Within DFT (r2SCAN), LaRhPdGa2 (space group P4/nmm) is found to have a resistivity–mean free path product along the worst axis of 28.5 ×10⁻¹⁶ Ω m².
Within r²SCAN+rVV10, C2H4LiNaO5 (space group P-1) is found to have an energy offset between the first and second valence bands of 0.00 eV.
CaCoGe3 (space group I4mm) was studied in DFT (r2SCAN), where its number of electrons in occupied 3d states per Co atom equals 8.1, its occupied Co 3d band center relative to the Fermi level equals -1.71 eV, its number of electrons in occupied 4s states per Ge atom equals 1.5, its occupied Ge 4s band center relative to the Fermi level equals -8.39 eV, its number of electrons in occupied 4p states per Ge atom equals 2.9 and its occupied Ge 4p band center relative to the Fermi level equals -3.31 eV.
Within DFT (r2SCAN), Cs2NaIF6 (space group P-1) is found to have a calculated band gap of 3.75 eV.
La4PdGa (space group C2/c) was studied in DFT (r2SCAN), where its elastic stiffness constant C11 equals 66.0 GPa, its elastic stiffness constant C12 equals 21.4 GPa, its elastic stiffness constant C13 equals 20.4 GPa, its elastic stiffness constant C22 equals 52.1 GPa, its elastic stiffness constant C23 equals 24.7 GPa and its elastic stiffness constant C33 equals 58.2 GPa.
Within r²SCAN+U, CuMg14NiO16 (space group Pmmm) is found to have an E above hull of 12 meV/atom and a mass density of 4.01 g/cm3.
La2Mg3Ga2 (space group C2/m) was studied in DFT (r2SCAN), where its free-carrier plasma frequency equals 3.33 eV, its rms Fermi velocity ⟨v_F²⟩^(1/2) equals 4.57 ×10⁵ m/s, its interconnect figure of merit ρλ equals 22.4 ×10⁻¹⁶ Ω m², its plasma frequency along the direction where it is lowest equals 2.46 eV, its maximum plasma energy ħω_p equals 4.14 eV and its electrical resistivity times electron mean free path (ρ·λ) for transport along the best axis equals 17.1 ×10⁻¹⁶ Ω m².
RbAl(SO4)2 (space group P-3m1) was studied in DFT (r2SCAN), where its hole effective mass m_h* in the (001) plane equals 2.8 m0 and its m_h* (∥ c) equals 5.8 m0.